Simulation summary

[HSE06@PBE] TaLi2SbO6 (No. 148): calculated minimum vertical band gap = 5.321 eV
[PBE0@PBE] rutile tin dioxide, +2% biaxial strain in the (001) plane, other dimensions held: calculated minimum vertical band gap = 3.146 eV; vs experimental value: unstrained SnO2 (P42/mnm): band gap = 3.6 eV (bulk)